DFT results

Crystal	Space group	System	Theory	Remark	Formation energy [eV]
ordered CdS₀.₃₇₅Se₀.₆₂₅	P3m1, no. 156	point defect V_Cd× (site 5 of 8), supercell size: 48 atoms, reference: pure elements	DFT-PBEsol	doubtful	3.4